Calculated properties

Mn3CoP3 (P4/nmm) | r²SCAN+rVV10 | energy of formation: -0.5 eV per atom
orthorhombic Ge3Pd2Ta (No. 31) | r²SCAN | energy of formation: -0.2 eV per atom
monoclinic AsSbSe4 (No. 5) | r²SCAN+rVV10 | energy of formation: -0.2 eV per atom
monoclinic CInMg2 (No. 11) | r²SCAN | energy of formation: 0.0 eV per atom
B2 PdAl (Pm-3m) | r²SCAN | energy of formation: -0.9 eV per atom [observed: PdAl (phase not stated): formation enthalpy = -180 kJ/mol]
NdCo3Ga2 (Cmmm) | r²SCAN | energy of formation: -0.3 eV per atom
YFeN2 (Pnma) | r²SCAN | energy of formation: -1.1 eV per atom
trigonal Al2Br6DyP (No. 143) | r²SCAN+rVV10 | energy of formation: -1.4 eV per atom
Zn3O2 (P-4m2) | r²SCAN | energy of formation: -1.3 eV per atom
rhombohedral Mg3PSb (No. 161) | r²SCAN | energy of formation: -0.6 eV per atom
tetragonal AgAsCu2O4 (No. 114) | r²SCAN+rVV10 | energy of formation: -0.8 eV per atom
monoclinic AlPdScTe5 (No. 12) | r²SCAN+rVV10 | energy of formation: -0.7 eV per atom
monoclinic N4NaTaW (No. 6) | r²SCAN | energy of formation: -0.8 eV per atom
orthorhombic Cu2SiTe4Zn (No. 31) | r²SCAN+rVV10 | energy of formation: -0.2 eV per atom
ZnGeO2 (Pc) | r²SCAN | energy of formation: -1.5 eV per atom
trigonal F6NiTi (No. 162) | r²SCAN+rVV10 | energy of formation: -3.1 eV per atom
orthorhombic BCFeY (No. 26) | r²SCAN | energy of formation: -0.3 eV per atom
Li2PtCu (F-43m) | r²SCAN | energy of formation: -0.4 eV per atom
orthorhombic Cu2O3Sr2 (No. 43) | r²SCAN | energy of formation: -1.9 eV per atom
tetragonal Cs2In3 (No. 139) | r²SCAN+rVV10 | energy of formation: -0.3 eV per atom
Y2CuHfO6 (P21/c) | r²SCAN | energy of formation: -3.2 eV per atom
orthorhombic Bi3O7Ru (No. 20) | r²SCAN | energy of formation: -1.2 eV per atom
monoclinic BiMoO4 (No. 14) | r²SCAN+rVV10 | energy of formation: -1.8 eV per atom
orthorhombic AgCu2In3 (No. 65) | r²SCAN | energy of formation: 0.0 eV per atom